First-principles data

Crystal & System & Theory & Remark & Result \\
\hline
H-terminated Si(111) (one H per surface Si atom) & ordered monolayer of the alkene C13H27N (Si-H* + R-CH=CH2 → Si-CH2CH2R*, R = 11-aminoundecyl) & r²SCAN+rVV10 on rev-vdW-DF2 geometries & not checked against measurements; a small difference, which magnifies errors & reaction energy per additional molecule as coverage goes from 3.13 to 3.91 nm⁻² (negative if favourable) -3.1 eV; reaction energy per additional molecule as coverage goes from 3.91 to 5.21 nm⁻² (negative if favourable) -0.3 eV \\
bare rutile TiO2(110) & ordered monolayer of the carboxylic acid C12H24O2 (R-COOH → RCOO* + H*, R = undecyl, H* on a surface anion) & r²SCAN+rVV10 on rev-vdW-DF2 geometries & not checked against measurements; sensitive to the slab's thickness; a small difference, which magnifies errors; at one density or more, not every molecule is bonded to the surface; at one density or more, protons moved, so the layer isn't quite the equation's product & reaction energy per additional molecule as coverage goes from 3.49 to 5.23 nm⁻² (negative if favourable) -1.7 eV \\